First-principles data

formula & space group & system & theory & remark & electron affinity [eV] \\
\hline
BaMg2Ti2O7 & Imm2 & (010) surface, ending in O over 2 Mg, from the bulk band edges & DFT-r2SCAN & - & 3.38 \\
SrCaSn & Pnma & (100) surface, ending in Sr over Ca, from the bulk band edges & DFT-HSE06 & - & 1.70 \\
2H-CuFeO2 & P63/mmc & (10-10) surface, ending in CuO2 over 2 Fe, from the bulk band edges & r²SCAN+U & - & 4.28 \\
NdSF & P4/nmm, No. 129 & (100) slab, NdSF-terminated, with NdSF beneath, from the bulk band edges & DFT-r2SCAN & 4f levels left out & 4.07 \\
Cd2TeSe & P-4m2 & (100) surface, ending in half a plane of CdTe over CdSe, from the bulk band edges & r²SCAN+rVV10 & - & 4.87 \\
In2O(PO4) & P-1, No. 2 & (001) slab, O-terminated, with In and In beneath, from the bulk band edges & DFT-r2SCAN & - & 3.11 \\
NaLiCO3 (sodium lithium carbonate) & P1, No. 1 & (001) slab, Li-terminated, with 2 Li beneath, from the bulk band edges & DFT-r2SCAN & - & 0.56 \\
Hf3SiO8 & P-43m, No. 215 & (110) slab, terminated by 2 O, with 2 Hf beneath, from the bulk band edges & DFT-r2SCAN & - & 2.29 \\
Bi4GeTe7 & P-3m1, No. 164 & (0001) slab, Te-terminated, with Bi, Te and Bi beneath, from the bulk band edges & r²SCAN+rVV10 & - & 4.32 \\
YCuS2 & P2_12_12_1, No. 19 & (001) slab, S-terminated, with YCu beneath, from the bulk band edges & DFT-r2SCAN & - & 4.20 \\
CaGeSiO5 & C2/c, No. 15 & (110) slab, O-terminated, with Ca beneath, from the bulk band edges & DFT-r2SCAN & - & 3.40 \\
FeIn(AsO4)2 & I-4m2, No. 119 & (101) slab, In-terminated, with 2 O beneath, from the bulk band edges & r²SCAN+U & - & 6.11 \\
Han purple (BaCuSi2O6) & I4/mmm, No. 139 & (001) slab, terminated by a half layer of Ba, with CuO4 beneath, from the bulk band edges & DFT-HSE06 & - & 0.35 \\
Se2S & C2, No. 5 & (100) slab, Se-terminated, with S beneath, from the bulk band edges & r²SCAN+rVV10 & - & 3.85 \\
stibioclaudetite (SbAsO3) & - & (010) slab, AsO-terminated, with SbO beneath, from the bulk band edges & r²SCAN+rVV10 & - & 2.13 \\
NiAlCr4S8 & F-43m, No. 216 & (110) slab, terminated by S (out of CrS2), with CrS (out of CrS2), NiAlCr2S4 and CrS2 beneath, from the bulk band edges & DFT-HSE06 & - & 4.34 \\
Ba2La2Se5 & Cmce & (001) surface, ending in half a plane of Ba2Se over LaSe2, from the bulk band edges & DFT-HSE06 & - & 2.33 \\
Sr2TmTaO6 & P2_1/c, No. 14 & (010) slab, O-terminated, with O and SrO beneath, from the bulk band edges & DFT-r2SCAN & 4f levels left out & 2.08 \\
Ba12Cl5F19 & P-62m, No. 189 & (10-10) slab, F-terminated, with Ba beneath, from the bulk band edges & DFT-r2SCAN & - & -0.02 \\
orthorhombic beryllium silicon nitride & Pna2_1, No. 33 & (010) slab, BeSiN2-terminated, with BeSiN2 beneath, from the bulk band edges & DFT-r2SCAN & - & 1.25 \\
RbYTe2 & P6_3/mmc, No. 194 & (10-11) slab, terminated by a half layer of Y, with Rb beneath, from the bulk band edges & r²SCAN+rVV10 & - & 2.17 \\
ordered ZnSe0.25S0.75 & P-43m, No. 215 & (110) slab, Zn2SeS-terminated, with Zn2S2 beneath, from the bulk band edges & DFT-HSE06 & - & 3.64 \\
KTlO2 & R-3m, No. 166 & (10-11) slab, terminated by a half layer of K, with O beneath, from the bulk band edges & DFT-HSE06 & - & 2.62 \\
Bi2TeO6 & Cmce, No. 64 & (001) slab, terminated by a half layer of O, with O beneath, from the bulk band edges & DFT-r2SCAN & - & 5.20 \\
AgCdGaTe3 & Cm, No. 8 & (010) slab, AgCdGaTe3-terminated, with AgCdGaTe3 beneath, from the bulk band edges & DFT-HSE06 & - & 4.41 \\
CuCd2GaTe4 & I-42m & (101) surface, ending in half a plane of Cu over Te, from the bulk band edges & DFT-HSE06 & - & 4.00 \\
Sr3ZnCoO6 & C2/c, No. 15 & (001) slab, O-terminated, with Co beneath, from the bulk band edges & r²SCAN+U & - & 4.59 \\
LaV(PO4)2 & C2, No. 5 & (100) slab, O-terminated, with O beneath, from the bulk band edges & DFT-HSE06 & - & 4.97 \\
SrMnO(BO3) & Pnma, No. 62 & (101) slab, terminated by O (out of SrO3), with B, SrO2 (out of SrO3) and Sr beneath, from the bulk band edges & DFT-HSE06 & - & 1.83 \\
SrBi2B4O10 & P-1 & (001) surface, ending in O over O and BiO, from the bulk band edges & DFT-HSE06 & - & 1.57 \\
MnC2O4·2H2O & C2/c, No. 15 & (20-1) slab, MnC2O4-terminated, with 2 H beneath, from the bulk band edges & r²SCAN+U+rVV10 & - & 3.05 \\
ordered Cd0.5Zn0.5SnAs2 & I-4, No. 82 & (101) slab, terminated by a half layer of As, with Cd beneath, from the bulk band edges & DFT-HSE06 & - & 4.28 \\